{"compound": "a-InGaZnO4 obtained at a quenching rate of 3 K ps⁻¹", "system": "24 Ga atoms, defect-free, melt-quenched sample 8", "method": "r²SCAN with semicore states", "remark": "such values missed their lab check; a learned potential made the glass", "⁷¹Ga C_Q magnitude averaged over all sites [MHz]": 15.9, "magnitude of the ⁷¹Ga quadrupole coupling constant C_Q averaged over the 16 atoms with 4 O nearest neighbors [MHz]": 17.2, "magnitude of the ⁷¹Ga quadrupole coupling constant C_Q averaged over the 7 atoms with 5 O nearest neighbors [MHz]": 13.4}
{"compound": "amorphous oxide with a metal composition of In:Ga:Zn = 4:1:1", "system": "12 Ga atoms, defect-free, melt-quenched sample 1", "method": "HSE06 on r²SCAN geometries", "remark": "such values missed their lab check; a learned potential made the glass", "⁷¹Ga C_Q magnitude averaged over all sites [MHz]": 18.1, "magnitude of the ⁷¹Ga quadrupole coupling constant C_Q averaged over the 6 atoms with 4 O nearest neighbors [MHz]": 18.3, "magnitude of the ⁷¹Ga quadrupole coupling constant C_Q averaged over the 6 atoms with 5 O nearest neighbors [MHz]": 17.9}
{"compound": "amorphous indium gallium oxide with an atomic In:Ga ratio of 1:1", "system": "non-defective", "method": "HSE06 on r²SCAN geometries", "remark": "such values missed their lab check; a learned potential made the glass", "mean size of the quadrupole coupling C_Q of ⁷¹Ga (highest of 4 quenched samples) [MHz]": 18.2, "scatter (1σ) of the mean size of the quadrupole coupling C_Q of ⁷¹Ga (over 4 quenched samples) [MHz]": 1.0}
{"compound": "amorphous gallium zinc oxide with an atomic Ga:Zn ratio of 2:1", "system": "48 Ga atoms, defect-free, melt-quenched sample 2", "method": "r²SCAN", "remark": "such values missed their lab check; a learned potential made the glass", "⁷¹Ga C_Q magnitude averaged over all sites [MHz]": 16.8, "magnitude of the ⁷¹Ga quadrupole coupling constant C_Q averaged over the 37 atoms with 4 O nearest neighbors [MHz]": 17.8, "magnitude of the ⁷¹Ga quadrupole coupling constant C_Q averaged over the 10 atoms with 5 O nearest neighbors [MHz]": 12.9}
{"compound": "amorphous oxide with a metal composition of In:Ga:Zn = 3:1:2", "system": "12 Ga atoms, defect-free, melt-quenched sample 2", "method": "LAK on r²SCAN geometries", "remark": "such values missed their lab check; a learned potential made the glass", "⁷¹Ga C_Q magnitude averaged over all sites [MHz]": 17.6, "magnitude of the ⁷¹Ga quadrupole coupling constant C_Q averaged over the 6 atoms with 4 O nearest neighbors [MHz]": 18.6, "magnitude of the ⁷¹Ga quadrupole coupling constant C_Q averaged over the 5 atoms with 5 O nearest neighbors [MHz]": 16.1}
{"compound": "amorphous oxide with a metal composition of In:Ga:Zn = 10:1:1", "system": "6 Ga atoms, defect-free, melt-quenched sample 2", "method": "LAK on r²SCAN geometries", "remark": "such values missed their lab check; a learned potential made the glass", "⁷¹Ga C_Q magnitude averaged over all sites [MHz]": 13.6, "magnitude of the ⁷¹Ga quadrupole coupling constant C_Q averaged over the 3 atoms with 4 O nearest neighbors [MHz]": 14.1, "magnitude of the ⁷¹Ga quadrupole coupling constant C_Q averaged over the 3 atoms with 5 O nearest neighbors [MHz]": 13.1}
{"compound": "amorphous indium gallium oxide with an atomic In:Ga ratio of 1:5", "system": "60 Ga atoms, defect-free, melt-quenched sample 1", "method": "LAK on r²SCAN geometries", "remark": "such values missed their lab check; a learned potential made the glass", "⁷¹Ga C_Q magnitude averaged over all sites [MHz]": 16.3, "magnitude of the ⁷¹Ga quadrupole coupling constant C_Q averaged over the 31 atoms with 4 O nearest neighbors [MHz]": 16.6, "magnitude of the ⁷¹Ga quadrupole coupling constant C_Q averaged over the 25 atoms with 5 O nearest neighbors [MHz]": 16.7, "magnitude of the ⁷¹Ga quadrupole coupling constant C_Q averaged over the 4 atoms with 6 O nearest neighbors [MHz]": 11.5}
{"compound": "amorphous In-Ga-Zn oxide (In:Ga:Zn = 1:1:2)", "system": "18 Ga atoms, defect-free, quenched sample 2", "method": "LAK on r²SCAN geometries", "remark": "such values missed their lab check; a learned potential made the glass", "⁷¹Ga C_Q magnitude averaged over all sites [MHz]": 15.5, "magnitude of the ⁷¹Ga quadrupole coupling constant C_Q averaged over the 16 atoms with 4 O nearest neighbors [MHz]": 16.2}
{"compound": "amorphous In-Ga-Zn oxide (In:Ga:Zn = 4:2:3)", "system": "16 Ga atoms, defect-free, quenched sample 3", "method": "LAK on r²SCAN geometries", "remark": "such values missed their lab check; a learned potential made the glass", "⁷¹Ga C_Q magnitude averaged over all sites [MHz]": 15.3, "magnitude of the ⁷¹Ga quadrupole coupling constant C_Q averaged over the 12 atoms with 4 O nearest neighbors [MHz]": 15.0, "magnitude of the ⁷¹Ga quadrupole coupling constant C_Q averaged over the 4 atoms with 5 O nearest neighbors [MHz]": 16.2}
{"compound": "amorphous Ga-Zn oxide (Ga:Zn = 1:2)", "system": "24 Ga atoms, defect-free, quenched sample 1", "method": "LAK on r²SCAN geometries", "remark": "such values missed their lab check; a learned potential made the glass", "⁷¹Ga C_Q magnitude averaged over all sites [MHz]": 14.8, "magnitude of the ⁷¹Ga quadrupole coupling constant C_Q averaged over the 21 atoms with 4 O nearest neighbors [MHz]": 14.7, "magnitude of the ⁷¹Ga quadrupole coupling constant C_Q averaged over the 3 atoms with 5 O nearest neighbors [MHz]": 15.1}
{"compound": "amorphous oxide with a metal composition of In:Ga:Zn = 2:1:2", "system": "14 Ga atoms, defect-free, melt-quenched sample 3", "method": "r²SCAN with semicore states", "remark": "such values missed their lab check; a learned potential made the glass", "⁷¹Ga C_Q magnitude averaged over all sites [MHz]": 17.3, "magnitude of the ⁷¹Ga quadrupole coupling constant C_Q averaged over the 10 atoms with 4 O nearest neighbors [MHz]": 19.2, "magnitude of the ⁷¹Ga quadrupole coupling constant C_Q averaged over the 4 atoms with 5 O nearest neighbors [MHz]": 12.7}
{"compound": "amorphous oxide with a metal composition of In:Ga:Zn = 1:2:1", "system": "36 Ga atoms, defect-free, melt-quenched sample 4", "method": "HSE06 on r²SCAN geometries", "remark": "such values missed their lab check; a learned potential made the glass", "⁷¹Ga C_Q magnitude averaged over all sites [MHz]": 16.7, "magnitude of the ⁷¹Ga quadrupole coupling constant C_Q averaged over the 25 atoms with 4 O nearest neighbors [MHz]": 16.8, "magnitude of the ⁷¹Ga quadrupole coupling constant C_Q averaged over the 11 atoms with 5 O nearest neighbors [MHz]": 16.5}